Calculated properties

Q: What does LDA give for a parallel bilayer of BN midway between Ab Bc and Ab Ca stacking (with +4% biaxial strain applied, stacking notation starts at the bottom, capitals mark anions) (remark: not checked against measurements)?
A: The energy relative to Ab Bc stacking is 5.71 meV per unit cell and the interlayer spacing between the facing atomic planes is 3.268 Å.